DFT (PBEsol) run on tetragonal Ag2BaGeS4 (space group I-42m, No. 121) finished: formation energy = -0.80 eV per atom
DFT (PBEsol) run on orthorhombic GeHfNb3Si2V2 (space group Amm2, No. 38) finished: formation energy = -0.52 eV per atom
DFT (PBEsol) run on cubic Cr2VW (space group Fm-3m, No. 225) finished: formation energy = -0.06 eV per atom
hybrid DFT (HSE06) run on monoclinic Ag12Au2In5 (space group C2/m, No. 12) (remark: doubtful: it includes the strain energy of another functional's geometry) finished: formation energy = -0.02 eV per atom